formula; system; method; remark; result
reaction Co(tmeda)Cl* → CoCl* + tmeda* on Co/Si-terminated CoSi2(110); tmeda: tetramethylethylenediamine; harmonic transition-state theory on RPBE//rev-vdW-DF2; DFT didn't follow the whole path; "lg(k_fwd/s⁻¹) at 200 °C 3.7; lg(k_fwd/s⁻¹) at 300 °C 5.3; lg(k_fwd/s⁻¹) at 400 °C 6.4; log10(k_rev/s⁻¹) at 300 °C, per site at unit coverages -0.2"
GaN(0001), with three Cl for every four top Ga atoms; ligand transfer Cl* + Hhfac → hfac* + HCl, which hands hfac to a top Ga atom (originally bonded to 3 N and 2 Cl), 1.05 nm² cell; rev-vdW-DF2//r2SCAN+rVV10; "r2SCAN+rVV10 missed its lab check on barriers; a higher saddle may lie on the way; a lower path may exist; the polar slab has an unscreened field"; "energy barrier from the adsorbed state 1.65 eV; transition-state energy vs. reactants at infinite separation 1.24 eV"
alpha-aluminum fluoride; Ar interstitial; hybrid DFT (HSE06); "a lower state may be missing; the carriers may be the host's own; a charge may not be stable; this method missed its lab check on levels"; "ZPL (e⁻ capture at q = +1) 9.39 eV; dFC (electron capture, initial charge state +1) 2.09 eV; average vibrational quantum for electron capture by a centre of charge +1 67 meV; Huang–Rhys factor S (lower bound, electron capture, q = +1) 31.1; classical activation energy for non-radiative electron capture by a centre of charge +1 6.36 eV; emission maximum assuming radiative electron capture by a center of charge +1 7.29 eV"
beta-gallium oxide; Ga-site Pb, on the Ga site with 6 O neighbours at a mean 2.00 Å, net spin 0 μB at charge +1 and 1 μB at charge 0; HISS; "one charge is never the lowest (negative U); the host also self-traps holes; from an extrapolated curve; such barriers missed their lab check, and real ones can be far lower"; Marcus hole-capture barrier, q = 0 1.41 eV
3C-silicon carbide; C-B pair (C_{Si}–B_{Si}), 3C polytype, charge +1, Cs symmetry; PBEsol at r2SCAN's lattice; the structure may be metastable in r2SCAN; "carbon–carbon bond distance (shortest in the defect centre) 1.519 Å; average distance between the defect B atom and 3 neighboring C atoms 1.632 Å"
theta-alumina; vacancy-Mg pair (V_{Al}–Mg_{Al}), charge -1, spin 3/2, on the Al site with 4 O at a mean 1.77 Å and the Al site with 6 O at a mean 1.93 Å, about Cs symmetry, nucleus: O with 3 Al at 1.93 to 1.97 Å, 8.94 Å from the atom with the most spin; hybrid DFT (HSE06); the ground state is unsure; "¹⁷O hyperfine coupling (Axx + Ayy + Azz)/3 -19.4 MHz; uniaxial hyperfine constant b of the oxygen-17 nucleus (A∥ = a + 2b) -42.1 MHz; ¹⁷O NQCC -14.3 MHz; quadrupolar asymmetry parameter ηQ 0.00; Voronoi spin population of the atom 0.826 electrons; l = 0 projected spin population in the atom's PAW sphere 0.013 electrons"
Y,V co-doped antipolar orthorhombic Pbca ZrO₂ with 6.25% Y and 6.25% V on the cation sites; stress-free, one quasi-random Zr28Y2V2O64 cell; DFT (r2SCAN); not checked against measurements; calculated band gap (counting any defect levels) 2.00 eV
m-phase HfO₂ (P21/c) with a titanium content of 6.25% of all cations; clamped to the polar phase's (001) plane at +2% biaxial strain, in its own lowest orientation, one quasi-random Hf30Ti2O64 cell; r2SCAN+rVV10; -; mean bond length of titanium atoms 1.999 Å
the gas-phase dissociative ionization e⁻ + GeF4(PH3) → GeF4⁺ + PH3 + 2 e⁻; -; CCSD(T)//ωB97X-D3(BJ); not checked against measurements; thermochemical onset at 0 K 15.08 eV
reaction Al(CH3O)* → Al* + CH3O* on Al-terminated D023-ZrAl3(110); -; harmonic transition-state theory on rev-vdW-DF2; "this method missed its lab check on barriers; the barrier may be far too high, as the top wasn't joined to the reactant; no saddle, as the path falls straight to the products"; "lg(k_fwd/s⁻¹) at 200 °C 10.3; lg(k_fwd/s⁻¹) at 300 °C 10.8; lg(k_fwd/s⁻¹) at 400 °C 11.1; log10(k_rev/s⁻¹) at 300 °C, per site at unit coverages 6.5"
clean W(110); one impact of a neutral 50 eV Ar atom, incident at 75° from the normal, on a line that passes 1.83 Å from W at the top and 1.43 Å from W at the top, slab at 0 K; r2SCAN molecular dynamics; "the error in the total energy is over a tenth of the energy lost; one trajectory, not a mean"; "kinetic energy Ek of Ar after scattering from the surface 49.02 eV; ratio of outgoing to incoming kinetic energy for scattered argon 98.0 %"
clean Cu(100); "Si atom (in SiH3; bonded to 3 H, and to 4 Cu of the surface; one of 2 alike) of reacted Si2H6 (split into 2 × SiH3 (on Cu)), coverage 0.99 per nm²"; RPBE ΔSCF on r2SCAN+rVV10 geometries; "not checked against measurements; other products may be lower"; work-function-corrected Si 2p3/2 BE shift (adsorbate-free surface Φ added) relative to Si bonded to 3 H and Si in gas-phase Si₂H₆ -2.19 eV
the transition state of the gas-phase protolysis Pt(CH3)2CpF + HF → Pt(CH3)CpF2 + CH4; singlet path; ωB97X-D3(BJ); -; "r_Pt–C (breaking bond) 2.23 Å; MBO(Pt–C) for the breaking bond 0.57; r_H–F (breaking bond) 1.38 Å; MBO(H–F) for the breaking bond 0.26; d(Pt–F) of the forming bond 2.13 Å; forming-bond Pt-F Mayer BO 0.37"
amorphous oxide with a metal composition of In:Ga:Zn = 1:1:4; "O atom (bonded to 1 Ga and 2 Zn; 3.15 Å from the defect) at an O vacancy holding one H (charge -1; as H on metal; the missing O was bonded to 1 In and 2 Zn; nearest metals Zn at 1.6 Å, Zn at 1.8 Å, In at 1.8 Å, In at 2.8 Å and Zn at 2.8 Å)"; HSE06 on r2SCAN geometries; "such values missed their lab check; a learned potential made the glass; metals trap two of the electrons, and in HSE06 such forms are almost never as stable as charge +1"; nuclear quadrupole coupling constant C_Q of ¹⁷O 4.24 MHz
surface reaction CH₂C(O)CHCC_ads → CHC(O)CHCC_ads + H_ads on single-crystal Rh(100); -; r2SCAN+rVV10//rev-vdW-DF2; not checked against measurements; reaction energy E_rxn, non-interacting separate adsorbates 0.33 eV
surface reaction HCOO_ads → CO₂_ads + H_ads on single-crystal Ir(100); -; RPBE//rev-vdW-DF2; not checked against measurements; reaction energy E_rxn, non-interacting separate adsorbates 0.33 eV